Computed values

[DFT-PBEsol] hexagonal Hf6GaSb2 [#189], (10-10) surface plane, 6.5 Å film: work function φ = 4.00 eV
[DFT-HSE06] tetragonal Au5Cu4Ge [#123], (110) surface plane, 4.4 Å film: work function φ = 4.85 eV